According to r²SCAN+rVV10, monoclinic Rb$_{2}$PmUTe$_{4}$ (#10) (remark: 4f levels left out) has a computed E$_{g}$^dir of 0.29 eV. At the r²SCAN+rVV10 shifted to the HSE06 gap level, Cs2TiS3 (Cmcm) shows a refractive index n$_{a}$ at 589 nm of 2.25, an index of refraction for b-polarized light (589 nm) of 2.34 and a RI at 589 nm (along c) of 3.03. At the r²SCAN+rVV10 level, La6GaTe5 (C2/m) shows a Fermi-level density of states of 0.50 per eV per atom. According to r2SCAN meta-GGA, monoclinic Mg$_{2}$TaPd$_{8}$ (#12) has a lightness (L*) of 82, a redness (a*) of -1, a CIE b* of -2 and a C* value in CIELAB color space of 3. According to r2SCAN meta-GGA, orthorhombic LaYPt$_{10}$ (#47) has a lightness (L*) of 84, a redness (a*) of -2, a CIE b* of 4 and a C* value in CIELAB color space of 5. According to r2SCAN meta-GGA, orthorhombic BaMgAuZn$_{2}$ (#44) has a N(E$_{F}$) with SOC of 0.57 per eV per atom. According to r2SCAN meta-GGA, orthorhombic Sc$_{2}$HfRh$_{3}$Ge$_{3}$ (#38) has an unscreened intraband plasma energy of 3.89 eV, a smallest principal value of unscreened ħω_p of 1.84 eV, a lowest-energy plasmon of 17.72 eV, a total solar absorptance of an opaque surface of 47 %, a visible light transmittance of a 10 nm film of 28 % and a hyperbolic spectral bandwidth Δ(ħω) of 0.50 eV. According to r²SCAN shifted to the HSE06 gap, trigonal Rb$_{3}$Gd(BO$_{3}$)$_{2}$ (#164) has a long-wavelength refractive index of 1.66, an ion-clamped dielectric constant of 2.76, a 589 nm refractive index of 1.68, a static electronic birefringence of 0.043, a Δn at 589 nm of 0.046 and a reciprocal dispersive power of 53. At the r2SCAN meta-GGA level, monoclinic YAu$_{8}$In$_{2}$ (#12) shows a ρ × λ (worst axis) of 21.1 ×10⁻¹⁶ Ω m². According to r2SCAN meta-GGA, Ca2RuRh3Si4 (P-4m2) has an absorption cross section per particle volume (C$_{abs}$/V) for a small sphere immersed in water, 400 to 700 nm of 19 μm²/μm³ and an absorption cross section per particle volume (C$_{abs}$/V) for a small sphere immersed in water, 700 to 1350 nm of 7.6 μm²/μm³. At the r²SCAN+rVV10 level, monoclinic RbAgRuCl$_{6}$ (#5) shows a density of states effective mass for electrons of 3.3 mₑ, a N$_{C}$ (300 K) of 1.5e+20 per cm³, a spacing of the two lowest conduction bands in the spin channel of the CBM of 0.01 eV, an E$_{CBM}$(opposite spin) − E$_{CBM}$ of 1.42 eV, a m$_{h}$* of 3.2 mₑ and a valence-band density-of-states effective mass of 2.7 mₑ. At the r²SCAN+SOC level, monoclinic ZrMoO$_{5}$ (#15) shows a magnitude of the valence-band spin splitting of 0.00 meV, a valence-band linear Rashba/Dresselhaus spin-splitting coefficient of 0.00 eV Å, a spin splitting Δ$_{CB}$ of 0.00 meV and a SOC-induced spin-splitting parameter α (conduction band) of 0.00 eV Å. At the r2SCAN meta-GGA level, rhombohedral Zn$_{4}$MnSe$_{5}$ (#160) shows an energy above the ground-state hull of 6 meV per atom, a cohesive energy (E$_{coh}$) of 3.04 eV atom⁻¹ and a D$_{calc}$ of 5.10 g cm⁻³. When Zn0.8Mn0.2Se (alloy, wurtzite, P63mc) is measured, the density is 5.0685 g/cm³ (X-ray density, X-ray diffraction). At the r²SCAN+U level, tetragonal GaCrTeO$_{6}$ (#102) shows an electron occupation of the 4s subshell per gallium atom of 0.5, a mean energy of the filled gallium 4s states measured from the valence band edge of -6.94 eV, an electron occupation of the 4p subshell per gallium atom of 0.7, a mean energy of the filled gallium 4p states measured from the valence band edge of -4.97 eV, an electron occupation of the 3d subshell per chromium atom of 4.0 and a mean energy of the filled chromium 3d states measured from the valence band edge of -2.15 eV. At the HSE06 hybrid DFT level, monoclinic ZnSn$_{2}$Se$_{4}$ (#5) shows a computed E$_{g}$^dir of 1.26 eV, a computed E$_{g}$ (with SOC) of 0.50 eV and a computed E$_{g}$^dir (with SOC) of 1.16 eV. According to r2SCAN meta-GGA, orthorhombic LaNiIn$_{2}$ (#63) has a Drude plasma energy ħΩ_p of 3.34 eV, a Fermi-surface rms average of v$_{F}$ of 3.92 ×10⁵ m/s, a resistivity–mean free path product (ρλ) of 18.9 ×10⁻¹⁶ Ω m², a minimum plasma frequency of 3.13 eV, a max. plasma freq. of 3.70 eV and a ρ$_{0λ}$ along the best axis of 14.8 ×10⁻¹⁶ Ω m². According to r2SCAN meta-GGA, orthorhombic LiCo$_{5}$Al$_{6}$ (#65) has a Co 3d PDOS at E$_{F}$ (states/eV/Co atom) of 0.51 and an Al 3p PDOS at E$_{F}$ (states/eV/Al atom) of 0.17. At the r2SCAN meta-GGA level, rhombohedral Ni$_{2}$CuSi$_{4}$ (#166) shows an optical dielectric constant (real part, 633 nm) of 5.1 and an imaginary part of the dielectric function at 633 nm of 16. According to HSE06 hybrid DFT, RbK2VSe4 (I-42m) has a computed E$_{g}$^dir of 1.96 eV and a computed E$_{g}$ (with SOC) of 1.91 eV. According to r2SCAN meta-GGA, trigonal Ag$_{7}$Au$_{3}$Al (#156) has a volume per atom of 18.1 Å³ per atom. According to r²SCAN+SOC, monoclinic KYCuBr$_{5}$ (#15) has a magnitude of the valence-band spin splitting of 0.00 meV, a valence-band linear Rashba/Dresselhaus spin-splitting coefficient of 0.00 eV Å, a spin splitting Δ$_{CB}$ of 0.00 meV and a SOC-induced spin-splitting parameter α (conduction band) of 0.00 eV Å. According to r²SCAN+rVV10, orthorhombic Cs$_{3}$Pb$_{2}$Cl$_{4}$F$_{3}$ (#44) has a mean net atomic charge of Cs from Bader analysis of 0.88 e, a mean net atomic charge of Pb from Bader analysis of 1.46 e, a mean net atomic charge of Cl from Bader analysis of -0.78 e and a mean net atomic charge of F from Bader analysis of -0.82 e. At the r²SCAN+rVV10 level, C7H6O4S (P21/c) shows a hole effective mass along the c axis of 0.99 mₑ and a hole eff. mass (b direction) of 44 mₑ. At the r2SCAN meta-GGA level, rhombohedral Mg$_{3}$Pd$_{3}$Al (#166) shows a mean net atomic charge of Mg from Bader analysis of 1.55 e, a mean net atomic charge of Pd from Bader analysis of -1.96 e and a mean net atomic charge of Al from Bader analysis of 1.22 e. At the r²SCAN+U+rVV10 level, triclinic C$_{6}$H$_{12}$CuN$_{6}$O$_{10}$ (#2) shows an electron occupation of the 2p subshell per nitrogen atom of 3.3, a mean energy of the filled nitrogen 2p states measured from the valence band edge of -6.21 eV, an electron occupation of the 1s subshell per hydrogen atom of 0.5 and a mean energy of the filled hydrogen 1s states measured from the valence band edge of -7.07 eV. At the r²SCAN shifted to the HSE06 gap level, cubic europium hafnate (#227) shows a long-wavelength refractive index of 2.01, an ion-clamped dielectric constant of 4.06, a 589 nm refractive index of 2.07, a reciprocal dispersive power of 19, a direct absorption onset at α = 1 μm⁻¹ of 3.19 eV and a computed absorption onset relative to the band gap of 0.23 eV. According to r2SCAN meta-GGA, cubic TaNbCr$_{4}$ (#216) has a Ta 5d PDOS at E$_{F}$ (states/eV/Ta atom) of 0.60, a Nb 4d PDOS at E$_{F}$ (states/eV/Nb atom) of 0.67 and a Cr 3d PDOS at E$_{F}$ (states/eV/Cr atom) of 0.94. According to r²SCAN+SOC, Na2LiY3Se6 (C2/m) has a r2SCAN gap with SOC of 2.06 eV. According to r²SCAN+U, monoclinic Rb$_{3}$PuBr$_{7}$ (#8) has a magnetization M of 0.00 μB/atom. According to r2SCAN meta-GGA, hexagonal CeNiBiH$_{2}$ (#194) has a Ce 5d PDOS at E$_{F}$ (states/eV/Ce atom) of 0.16, a Ce 4f PDOS at E$_{F}$ (states/eV/Ce atom) of 0.31, a Ni 3d PDOS at E$_{F}$ (states/eV/Ni atom) of 0.19, a Bi 6s PDOS at E$_{F}$ (states/eV/Bi atom) of 0.004, a Bi 6p PDOS at E$_{F}$ (states/eV/Bi atom) of 0.12 and a H 1s PDOS at E$_{F}$ (states/eV/H atom) of 0.024. At the HSE06 hybrid DFT level, C10H20MnO12 (P-1) shows a largest unsigned sphere-projected magnetic moment among manganese sites of 4.29 μ_B. At the r2SCAN meta-GGA level, monoclinic Zr$_{6}$ON$_{5}$ (#12) shows a modulus of rigidity (G) of 137 GPa, a modulus of elasticity in tension of 347 GPa, a Poisson's ratio of 0.27, a D$_{calc}$ of 7.25 g cm⁻³, a modulus of hydrostatic compression of 248 GPa and an A^U of 0.52.